formula, symmetry, measured, theory, bulk modulus B_0 [GPa]
Cd3Mg2ZnTe6, P31m, -, SevenNet-l3i5 (machine-learned potential), 36
MgSiO3, C2/m, "MgSiO3 (enstatite, orthorhombic pyroxene): bulk modulus 107.8 GPa (298 K, adiabatic, isotropic average)", DFT (PBE), 160